Simulation summary

We ran MS-PBEl on La3Ru2Ge3 (C2/m) and found that its DOS within ~0.2 eV of EF is 0.501 states/eV per atom. When Sc4Pt2PdNi (R-3m) is calculated with r²SCAN, the a-axis lattice constant is 4.609 Å, the c-axis length is 22.58 Å, the density is 8.815 g/cm³, the mean NN distance is 2.779 Å, the min. Sc–1NN distance is 2.769 Å and the maximum first-shell Sc–neighbour separation r_max is 3.256 Å.